Simulation summary

When the Th2Cr2C3(001) surface (C2/m, monoclinic) (ISPIN = 1) is calculated with DFT-PBEsol, the work function is 2.44 eV.
We ran r²SCAN+rVV10 on the Pt2GaAl(100) surface (P21, monoclinic) and found that its work function is 4.66 eV.
We ran DFT-r2SCAN on the (310) surface of B2 TiRu (Pm-3m) and found that its work function is 3.67 eV.
We ran DFT (LDA) on the LaNiSi2(111) surface (Cmcm, orthorhombic) (ISPIN = 1) and found that its work function is 4.00 eV.